At the DFT-r2SCAN level, a (10-10) slab of La₃AuGa₃Ge₂ (P-62m, hexagonal) (6.3 Å film) shows a mean NN distance of 2.782 Å, a slab thickness between the outermost nuclei of 5.202 Å and a minimum nearest-neighbour distance of 2.587 Å.